First-principles data

crystal & space group & system & functional & result \\
\hline
Fe2CoAl & P4/nmm & - & phonons alone in PBEsol, with the spins held in order, at 300 K & phonon contribution to the electrical resistivity at room temperature 10.49 μΩ·cm; electron MFP for e-ph scattering ℓ_e-ph(300 K) 18.4 nm \\
LaMg2ZnP3 & P63/mmc & - & AMSET without the carriers' screening of phonons (r2SCAN's bands fitted to HSE06's, with spin-orbit coupling) & ratio of POP to total scattering rate for holes in the pristine crystal at T = 600 K 96 %; AMSET p-type PF_best/PF_worst at 600 K and the optimal doping for the best axis 65.8; maximum p-type power factor along the best axis at 600 K from AMSET 12.2 μW/(cm K²); p-type conductivity at p = 10¹⁹ cm⁻³ and 600 K (AMSET) 18 S/cm; μ_h (p = 10¹⁹ cm⁻³, 600 K, AMSET) 11 cm² V⁻¹ s⁻¹ \\
CrSI & Pmmn & (0 0 1)-oriented surface & r2SCAN+rVV10 & γ_surf 0.13 J/m^2 \\
Sc5SbTe4 & Immm & - & DFT-r2SCAN & cell volume per atom 25.5 Å3/atom \\